First-principles data

Q: What does PBE give for an isolated sheet of NbSe2 (ε_biax = -2.4% in plane)?
A: The nearest-neighbor distance averaged over all atoms is 2.597 angstrom, the out-of-plane distance between the outermost atoms is 3.414 angstrom, the minimum first-shell distance around Nb is 2.597 angstrom and the first-shell Nb bond distance (max.) is 2.597 angstrom.

Task: estimate the PBE result for trigonal Hg2ZnS2Se (P3m1, trigonal) (under uniaxial strain of -3% in the [1-100] direction, other dimensions fixed).
Answer: nearest-neighbor distance averaged over all atoms 2.482 angstrom, minimum first-shell distance around S 2.424 angstrom and first-shell S bond distance (max.) 2.567 angstrom

Task: estimate the PBE result for an isolated sheet of Cu2MnBr6 (at the lattice parameters of Cu2ReBr6).
Answer: nearest-neighbor distance averaged over all atoms 2.375 angstrom, out-of-plane distance between the outermost atoms 2.975 angstrom and average distance from the Mn site to its 6 nearest neighbors 2.517 angstrom

Task: estimate the PBE result for monoclinic Hg5STe4 (Cm, monoclinic) (at the lattice parameters of Cd5STe4).
Answer: nearest-neighbor distance averaged over all atoms 2.776 angstrom and average distance from the Hg site to its 4 nearest neighbors 2.812 angstrom

Q: What does PBEsol give for rhombohedral RuCo3Si4 (R3, rhombohedral) ([0001], [1-100] shear strain component = +1.5%)?
A: The nearest-neighbor distance averaged over all atoms is 2.306 angstrom, the minimum first-shell distance around Si is 2.283 angstrom and the first-shell Si bond distance (max.) is 2.878 angstrom.

Task: estimate the PBEsol result for CdSiSb2 (P4/mmm) (on the lattice of ZnSiSb2).
Answer: nearest-neighbor distance averaged over all atoms 2.969 angstrom and average distance from the Cd site to its 14 nearest neighbors 3.251 angstrom

Q: What does PBEsol give for cubic FeGa (Pm-3m, cubic) (at the lattice parameters of RuGa)?
A: The nearest-neighbor distance averaged over all atoms is 2.590 angstrom and the average distance from the Fe site to its 8 nearest neighbors is 2.590 angstrom.

Q: What does rev-vdW-DF2 give for monoclinic SnGe3Se2S2 (Pm, monoclinic) (+3% biaxial (001) strain at constant perpendicular cell length)?
A: The nearest-neighbor distance averaged over all atoms is 2.520 angstrom, the minimum first-shell distance around Se is 2.631 angstrom and the first-shell Se bond distance (max.) is 3.394 angstrom.

Task: estimate the PBEsol result for rhombohedral Li4CaMgSi2 (R3m, rhombohedral) (+2% biaxial (0001) strain at constant perpendicular cell length).
Answer: nearest-neighbor distance averaged over all atoms 2.698 angstrom, minimum first-shell distance around Ca 2.858 angstrom and first-shell Ca bond distance (max.) 3.382 angstrom

Task: estimate the PBE result for Ga4Sb3P (P-43m) (on the lattice of In4Sb3P).
Answer: nearest-neighbor distance averaged over all atoms 2.730 angstrom and average distance from the Ga site to its 4 nearest neighbors 2.802 angstrom

Task: estimate the PBE result for orthorhombic WMoAsP (Pmm2, orthorhombic) (under uniaxial strain of +4.5% in the [010] direction, other dimensions fixed).
Answer: nearest-neighbor distance averaged over all atoms 2.542 angstrom, minimum first-shell distance around W 2.493 angstrom and first-shell W bond distance (max.) 2.640 angstrom

Q: What does PBE give for Sc3AlN4 (P3m1) (on the lattice of In3AlN4)?
A: The nearest-neighbor distance averaged over all atoms is 2.072 angstrom and the average distance from the Sc site to its 4 nearest neighbors is 2.147 angstrom.

Task: estimate the r2SCAN result for an isolated sheet of Zr3SSe3Te2.
Answer: nearest-neighbor distance averaged over all atoms 2.696 angstrom, out-of-plane distance between the outermost atoms 3.384 angstrom, lattice parameter along the a axis 3.865 angstrom, b 20.07 angstrom and average distance from the Zr site to its 6 nearest neighbors 2.750 angstrom

Q: What does PBE give for tetragonal Sn5S2SeTe2 (I4mm, tetragonal) (at the lattice parameters of Pb5S2SeTe2)?
A: The nearest-neighbor distance averaged over all atoms is 2.847 angstrom and the average Sn-site bond length (first coordination sphere) is 3.130 angstrom.

Task: estimate the PBEsol result for cubic W3Mn (Pm-3n, cubic) (at the lattice parameters of W3Re).
Answer: nearest-neighbor distance averaged over all atoms 2.570 angstrom and average distance from the Mn site to its 12 nearest neighbors 2.791 angstrom

Q: What does PBEsol give for rhombohedral InAlO2 (R-3m, rhombohedral) (at the lattice parameters of HgAlO2)?
A: The nearest-neighbor distance averaged over all atoms is 2.147 angstrom and the average distance from the In site to its 12 nearest neighbors is 2.832 angstrom.

Q: What does rev-vdW-DF2 give for rhombohedral GeAs2S2Te2 (R3m, rhombohedral) (at the lattice parameters of GeSb2S2Te2)?
A: The nearest-neighbor distance averaged over all atoms is 2.753 angstrom and the average As-site bond length (first coordination sphere) is 2.791 angstrom.

Q: What does PBEsol give for monoclinic Ti3Hf2C2N3 (Cm, monoclinic) (-4.5% biaxial (010) strain at constant perpendicular cell length)?
A: The nearest-neighbor distance averaged over all atoms is 2.083 angstrom, the minimum first-shell distance around N is 2.066 angstrom and the first-shell N bond distance (max.) is 2.184 angstrom.

Task: estimate the PBE+D3(BJ) result for Ca2O (R-3m) (on the lattice of Ca2N).
Answer: nearest-neighbor distance averaged over all atoms 2.502 angstrom and average distance from the O site to its 6 nearest neighbors 2.502 angstrom

Task: estimate the PBE result for tetragonal ReMoO6 (P4/nmm, tetragonal) (remark: doubtful).
Answer: nearest-neighbor distance averaged over all atoms 1.826 angstrom and average distance from the Re site to its 5 nearest neighbors 1.855 angstrom

Task: estimate the rev-vdW-DF2 result for BaO (P4/nmm) (on the lattice of PbO).
Answer: nearest-neighbor distance averaged over all atoms 2.414 angstrom and average distance from the Ba site to its 4 nearest neighbors 2.414 angstrom

Task: estimate the PBE result for an isolated sheet of HgZnBr4.
Answer: nearest-neighbor distance averaged over all atoms 2.516 angstrom, out-of-plane distance between the outermost atoms 3.171 angstrom, lattice parameter along the a axis 4.237 angstrom, b 6.740 angstrom and average Br-site bond length (first coordination sphere) 2.702 angstrom

Task: estimate the PBEsol result for tetragonal Zr10CrSb5 (I422, tetragonal) (under uniaxial strain of +2% in the [110] direction, other dimensions fixed).
Answer: nearest-neighbor distance averaged over all atoms 2.837 angstrom, minimum first-shell distance around Sb 2.744 angstrom and first-shell Sb bond distance (max.) 3.282 angstrom

Task: estimate the r2SCAN result for cubic Ti4PdPt3Sn4 (P-43m, cubic) ([110], [001] shear strain component = +4.5%).
Answer: nearest-neighbor distance averaged over all atoms 2.636 angstrom, minimum first-shell distance around Ti 2.621 angstrom and first-shell Ti bond distance (max.) 2.765 angstrom